First-principles data

* reaction Ti(C6H6)* → Ti* + C6H6* on Si-terminated C49-TiSi2(021) (axes a < c < b): harmonic transition-state theory on rev-vdW-DF2 (remark: this method missed its lab check on barriers; only an estimate, as no saddle converged) log10 of the forward rate coefficient in s⁻¹ at 200 °C -9.8, log10 of the forward rate coefficient in s⁻¹ at 300 °C -5.6, log10 of the forward rate coefficient in s⁻¹ at 400 °C -2.7, log10 of the reverse rate constant in s⁻¹ at 300 °C, per site at unit coverages 7.9
* decomposition of Ni(CO)4* to Ni(CO)3* + CO* on the (110) face of NiAl terminated by both aluminum and nickel and carrying 12.8 Al adatoms per square nanometer, A = 0.94 nm²: harmonic transition-state theory on optB88-vdW//rev-vdW-DF2 (remark: the same calculation in rev-vdW-DF2 missed its lab check on clean surfaces' barriers; the surface itself rearranges; an adsorbed state may be short-lived; the saddle has no imaginary mode on a rigid slab; may be too fast, as any rise to the separated fragments isn't counted) log10 of the forward rate coefficient in s⁻¹ at 200 °C 5.9, log10 of the forward rate coefficient in s⁻¹ at 300 °C 6.8, log10 of the forward rate coefficient in s⁻¹ at 400 °C 7.4
* reaction of adsorbed cyclo[C(CC)CCC(CH2)CHCH] with adsorbed O to adsorbed cyclo[C(CC)CCC(CH)CHCH] and OH on Ru(10-15): harmonic transition-state theory on r2SCAN+rVV10//rev-vdW-DF2 (remark: the same calculation in rev-vdW-DF2 missed its lab check on barriers) log10(kf/s⁻¹) at 200 °C, per site at unit coverages -7.8, log10(kf/s⁻¹) at 300 °C, per site at unit coverages -4.2, log10(kf/s⁻¹) at 400 °C, per site at unit coverages -1.6, log10 of the reverse rate constant in s⁻¹ at 300 °C, per site at unit coverages 0.9
* surface reaction PH2(ads) → PH(ads) + H(ads) on the Mo/N-terminated (001) plane of β-Mo2N: harmonic transition-state theory on optB88-vdW//rev-vdW-DF2 (remark: the same calculation in rev-vdW-DF2 missed its lab check on barriers; the saddle is mainly another motion than the bond's breaking) log10 of the forward rate coefficient in s⁻¹ at 200 °C 12.3, log10 of the forward rate coefficient in s⁻¹ at 300 °C 12.4, log10 of the forward rate coefficient in s⁻¹ at 400 °C 12.4
* reaction Rh(C2H4)2(Cp)* → Rh(C2H4)(Cp)* + C2H4* on Rh(111) precovered with 10.2 O per nm², A = 1.57 nm²: harmonic transition-state theory on rev-vdW-DF2 (remark: this method missed its lab check on clean surfaces' barriers; includes a transfer of charge that depends on the cell, and is probably overstated; may be too fast, as any rise to the separated fragments isn't counted) log10 of the forward rate coefficient in s⁻¹ at 200 °C 9.1, log10 of the forward rate coefficient in s⁻¹ at 300 °C 9.9, log10 of the forward rate coefficient in s⁻¹ at 400 °C 10.4
* the reaction CH3CCH* → CH3CC* + H* on Si-terminated tetragonal MoSi2(112): harmonic transition-state theory on r2SCAN+rVV10//rev-vdW-DF2 (remark: the same calculation in rev-vdW-DF2 missed its lab check on barriers) log10 of the forward rate coefficient in s⁻¹ at 200 °C 4.6, log10 of the forward rate coefficient in s⁻¹ at 300 °C 6.1, log10 of the forward rate coefficient in s⁻¹ at 400 °C 7.2, log10 of the reactive sticking probability at 300 °C 0.0
* decomposition of chemisorbed or physisorbed SiH3CH3 to surface-bound SiH2CH3 and H on Co/Si-terminated CoSi(100): harmonic transition-state theory on optB88-vdW//rev-vdW-DF2 (remark: the same calculation in rev-vdW-DF2 missed its lab check on barriers; it probably has a faster way to split) log10 of the forward rate coefficient in s⁻¹ at 200 °C 11.3, log10 of the forward rate coefficient in s⁻¹ at 300 °C 11.6, log10 of the forward rate coefficient in s⁻¹ at 400 °C 11.9, log10 of the reverse rate constant in s⁻¹ at 300 °C, per site at unit coverages 9.9, log10 of the reactive sticking probability at 300 °C 0.0
* elementary step Si(CH3)(OH)* + * → SiCH3* + OH* on W(110): harmonic transition-state theory on optB88-vdW//rev-vdW-DF2 (remark: the same calculation in rev-vdW-DF2 missed its lab check on barriers) log10 of the forward rate coefficient in s⁻¹ at 200 °C 11.1, log10 of the forward rate coefficient in s⁻¹ at 300 °C 11.4, log10 of the forward rate coefficient in s⁻¹ at 400 °C 11.6, log10 of the reverse rate constant in s⁻¹ at 300 °C, per site at unit coverages 4.8
* surface step cyclo[CH2CH2CH2CH2CH]* → cyclo[CH2CH2CH2CHCH]* + H* on the Al-terminated θ-CuAl2(001) surface: harmonic transition-state theory on r2SCAN+rVV10//rev-vdW-DF2 (remark: the same calculation in rev-vdW-DF2 missed its lab check on barriers) log10 of the forward rate coefficient in s⁻¹ at 200 °C 2.8, log10 of the forward rate coefficient in s⁻¹ at 300 °C 4.6, log10 of the forward rate coefficient in s⁻¹ at 400 °C 5.8, log10 of the reverse rate constant in s⁻¹ at 300 °C, per site at unit coverages 4.2
* reaction Al(dmap)(CH3)* → Al(CH3)* + dmap* on Ni(111), dmap: 1-dimethylamino-2-propoxide: harmonic transition-state theory on RPBE//rev-vdW-DF2 log10 of the forward rate coefficient in s⁻¹ at 200 °C -1.6, log10 of the forward rate coefficient in s⁻¹ at 300 °C 0.9, log10 of the forward rate coefficient in s⁻¹ at 400 °C 2.6, log10 of the reverse rate constant in s⁻¹ at 300 °C, per site at unit coverages 6.1
* SiHN(CH3)2* → N(CH3)2* + SiH* on Si-terminated IrSi(011) (lattice parameters b < a < c): harmonic transition-state theory on rev-vdW-DF2 (remark: this method missed its lab check on barriers) log10 of the forward rate coefficient in s⁻¹ at 200 °C 6.3, log10 of the forward rate coefficient in s⁻¹ at 300 °C 7.6, log10 of the forward rate coefficient in s⁻¹ at 400 °C 8.6, log10 of the reverse rate constant in s⁻¹ at 300 °C, per site at unit coverages 11.4
* the reaction Al(CH3CH(CH2)CH3)3Cl* + Ti(N(CH3)2)2Cl* → Ti(CH3CH(CH2)CH3)(N(CH3)2)2Cl* + Al(CH3CH(CH2)CH3)2Cl* on Al-terminated Al3Ti(110): harmonic transition-state theory on optB88-vdW//rev-vdW-DF2 (remark: the same calculation in rev-vdW-DF2 missed its lab check on barriers; only an estimate, as no saddle converged) log10(kf/s⁻¹) at 200 °C, per site at unit coverages -5.4, log10(kf/s⁻¹) at 300 °C, per site at unit coverages -2.6, log10(kf/s⁻¹) at 400 °C, per site at unit coverages -0.6, log10 of the reverse rate constant in s⁻¹ at 300 °C, per site at unit coverages 2.1